Calculated properties

optB88-vdW//rev-vdW-DF2 predicts that the surface reaction SiHN(C(CH$_3$)(NCH$_3$))(CH$_3$)(ads) → SiN(C(CH$_3$)(NCH$_3$))(CH$_3$)(ads) + H(ads) on Ru(0001) (remark: the same calculation in rev-vdW-DF2 missed its lab check) has an energy barrier for the surface reaction from the adsorbed initial state of 0.27 eV.

RPBE//rev-vdW-DF2 predicts that the reaction Ir(EtCp)(cod)* → Ir(cyclo[CCH2CH2CHCHCH2CH2CH])(EtCp)* + H* on Ir(111) precovered with 5.6 NH per nm² (1.61 nm² cell, cod: 1,5-cyclooctadiene) (remark: the layer has a lower arrangement that the search missed; the layer rearranges into a higher form than its reference, and a lower one may exist; the search may have missed a lower arrangement of the layer; the reactant is unbound in this method, so this means little) has an energy barrier for the surface reaction from the adsorbed initial state of 1.99 eV.

optB88-vdW//rev-vdW-DF2 predicts that CHCHC(O)CHCHC* dissociation to CCHCHC(O)CHC* + H* at the (110) surface of molybdenum (remark: the same calculation in rev-vdW-DF2 missed its lab check) has an energy barrier for the surface reaction from the adsorbed initial state of 0.77 eV.

r2SCAN+rVV10//rev-vdW-DF2 gives the reaction SiBr3* → SiBr2* + Br* on Si-terminated hexagonal MoSi2(10-11) (remark: the same calculation in rev-vdW-DF2 missed its lab check; the surface itself rearranges) an energy barrier for the surface reaction from the adsorbed initial state of 0.16 eV.

optB88-vdW//rev-vdW-DF2 predicts that dissociation of adsorbed cyclo[CH(O)CH$_2$CH$_2$CHCHCH$_2$CH$_2$CH] into cyclo[CCH$_2$CH$_2$CH(O)CHCH$_2$CH$_2$CH]* and H* on Rh(111) (remark: the same calculation in rev-vdW-DF2 missed its lab check) has an energy barrier for the surface reaction from the adsorbed initial state of 0.46 eV.

RPBE//rev-vdW-DF2 predicts that the reaction Ti(CH3)2Cp2* → Ti(CH3)Cp2* + CH3* on Si-terminated C54-TiSi2(111) precovered with 8.8 Si per nm² (in-plane cell area 1.82 nm²) (remark: a pose with a barely broken bond is lower; an adsorbed state may be short-lived; the search may have missed a lower arrangement of the layer; the reactant is unbound in this method, so this means little) has an energy barrier for the surface reaction from the adsorbed initial state of 0.06 eV.